First-principles data

At the BEEF-vdW level, tetragonal AuAg (space group I4_1/amd) (Fddd symmetry before relaxation) shows a volume of 18.6 Å³/atom. At the DFT (PBEsol) level, rhombohedral W3Ti2Si2C7 (space group R3m) shows a volume of 12.1 Å³/atom. According to vdW-DF-cx, orthorhombic ordered CuTe0.5S0.5 (space group Cmc2_1) (remark: doubtful: it includes the strain energy of another functional's geometry) has a formation energy of -0.04 eV/atom. According to PET-OMat-S (machine-learned potential), orthorhombic CoPdZrSi2 (space group F222) (ordered variant in F222) has a volume of 14.8 Å³/atom. At the DFT (PBEsol) level, orthorhombic Mg2Ni2Al (space group Immm) shows a density of states within about 0.2 eV of the Fermi level of 0.444 states/eV per atom. At the DFT (PBEsol) level, tetragonal SrCo2SiGe (space group I4mm) shows a density of states within about 0.2 eV of the Fermi level of 0.445 states/eV per atom, a shear modulus (Hill average) of 64.48 GPa, a Young's modulus (Hill average) of 155.4 GPa, an elastic constant C11 of 198.8 GPa, an elastic constant C12 of 64.20 GPa and an elastic constant C13 of 58.53 GPa. According to AM05, monoclinic Ga2SSe2 (space group C2/m) has a volume of 22.1 Å³/atom. According to HSE06 hybrid DFT, monoclinic Ag2CdGeS3Se (space group Cm) has a mean distance from the Ag site to its 4 nearest neighbours of 2.585 Å. At the PET-MAD-S 1.6 (machine-learned potential) level, cubic PaRu2In (space group Fm-3m) (+1.6% equibiaxial strain in (001)) (remark: without LO-TO splitting) shows a highest zone-center phonon frequency of 167 cm-1. According to HSE12s, Cl (space group Pbca) (at 4 GPa) has a theoretical smallest direct gap of 3.734 eV and a hole mass (harmonic mean over directions) of 1.888 m_e. According to DSH, monoclinic YLuH2O2S2 (space group Pm) (+2.4% equibiaxial strain in (001)) has a theoretical band gap of 4.57 eV. According to r2SCAN meta-GGA, tetragonal TaRhPdZn (space group I-4m2) has a density of states within about 0.2 eV of the Fermi level of 0.363 states/eV per atom and a mean Fermi velocity of 2.451 10⁵ m/s. According to PET-OMat-S (machine-learned potential), rhombohedral Y2FeCo3 (space group R-3m) has a bulk modulus of 100 GPa. At the DFT (PBEsol) level, tetragonal Mg2Y3 (space group P4/mmm) shows a lowest optical phonon at the zone centre (negative if imaginary) of 50.38 cm⁻¹, a reflectance at 589 nm of 57.22 %, a refractive index at 589 nm of 2.765, an extinction coefficient at 589 nm of 3.417 and an extinction coefficient at 193 nm of 2.144. At the rSCAN level, trigonal ordered Mg0.5Cd0.25Zn0.25O (space group P3m1) shows a mean electron effective mass of 0.30 m_e. According to DFT-LDA, tetragonal ScCu2Co (space group P4/mmm) (at the lattice parameters of ScIr2Co) has a density of states within about 0.2 eV of the Fermi level of 0.328 states/eV per atom, a mean Fermi velocity of 3.817 10⁵ m/s and a largest spin moment on one atom of 0.000 μB. According to sX-LDA, cubic ScTa3 (space group Fm-3m) has a theoretical band gap of 0.00 eV. At the DFT (PBEsol) level, Pt9LiAg2 (space group P-3m1) (-0.8% biaxial strain in the (0001) plane) shows a density of states within about 0.4 eV of the Fermi level of 0.771 states/eV per atom, an energy relative to the unstrained cell of 2.479 meV/atom and a mean in-plane stress, positive in tension of -3.295 GPa. According to r2SCAN+D3(BJ), monoclinic InBiS (space group C2/m) has a mean electron effective mass of 0.14 m_e. At the r2SCAN meta-GGA level, tetragonal Ni3Pt4Cu (space group P4/mmm) shows a formation energy of -0.14 eV/atom. According to DFT-LDA, orthorhombic TaNb2WTe8 (space group Imm2) has a density of states within about 0.4 eV of the Fermi level of 0.655 states/eV per atom. At the MN15 level, tetragonal MgBeSi2As4 (space group I-4) (-1% equibiaxial strain in (001)) shows a theoretical smallest direct gap of 2.987 eV, an energy relative to the unstrained cell of 1.574 meV/atom and a mean in-plane stress, positive in tension of -1.118 GPa. At the PET-OMat-S (machine-learned potential) level, Mg2Hg2SSe3 (space group R3m) shows a volume of 27.9 Å³/atom. According to r2SCAN meta-GGA, trigonal Ni7Cu2 (space group P-31m) (external pressure of 4 GPa) has a density of states within about 0.2 eV of the Fermi level of 1.066 states/eV per atom, a spin polarisation near the Fermi level of -70.04 % and a largest spin moment on one atom of 0.696 μB.